First-principles data

We ran DFT-r2SCAN on monoclinic Bi3SbO6 (space group Pc) and found that its hole mass (harmonic mean over directions) is 1.573 m_e. We ran DFT-r2SCAN on the (110) surface of zinc-blende CdSe (space group F-43m) (10.8 Å film) and found that its calculated band gap is 1.64 eV. In experiments on bulk CdSe (zincblende, F-43m), the band gap is 1.7 eV (300 K). We ran DFT-r2SCAN on a neutral missing Sc atom (next to 1 As and 5 S) in tetragonal Sc4AsS3 (space group I4/mmm) (32-atom cell, from the pure elements) and found that its defect formation energy is 1.44 eV. We ran DFT-PBEsol on orthorhombic LuNiAl2 (space group Cmcm) and found that its volume is 16.5 Å³ per atom. When monoclinic Nb2Ni3 (space group C2/m) is calculated with HSE12, the volume is 13.3 Å³ per atom. When a Si-on-Ga substitution in rhombohedral ordered Ca2AgIn0.5Ga0.5 (space group R-3m) (1 in 4) is calculated with DFT-HSE06, the substitution energy is -0.05 eV. When Ta substituting for Sc in ScNiZn4 (space group Pmma) (1 in 4) is calculated with optB88-vdW (remark: doubtful: it includes the strain energy of another functional's geometry), the substitution energy is 1.92 eV. We ran HSE12s on a (110) slab of B2 VRu (8.4 Å film) and found that its calculated band gap is 0.00 eV. When bulk VRu (CsCl type, Pm-3m) is measured, the band gap is 0 eV (a metal, no gap). When a (10-11) slab of rhombohedral RhPt2Sn4 (space group R-3m) (10.9 Å film) is calculated with DFT-PBEsol, the surface energy is 0.97 J/m². When a (11-20) slab of hexagonal TaRuGe (space group P-6m2) (6.4 Å film) is calculated with DFT-PBEsol, the work function is 4.63 eV. We ran DFT-r2SCAN on a K-on-Sr substitution (site 3 of 3) in triclinic SrSiO3 (space group P-1) (1 in 6) and found that its substitution energy is 5.05 eV. We ran DFT-HSE06 on cubic ZrCuGa (space group F-43m) and found that its calculated band gap is 0.00 eV. When a Na-on-Pt substitution in rhombohedral PtTe (space group R-3m) (1 in 14) is calculated with DFT-HSE06, the density of states within about 0.4 eV of the Fermi level is 0.392 states/eV per atom. When CaTiF6 (space group R-3m) is calculated with DFT-r2SCAN, the volume is 12.0 Å³ per atom. When Pb5CdS6 (space group C2/m) is calculated with DFT-r2SCAN, the lattice constant a is 7.253 Å, the lattice constant b is 12.44 Å and the lattice constant c is 7.253 Å. We ran rev-vdW-DF2 on a W-on-Nb substitution in cubic Nb3Ga2C (space group P4132) (1 in 12) (remark: doubtful: it includes the strain energy of another functional's geometry) and found that its substitution energy is 1.13 eV.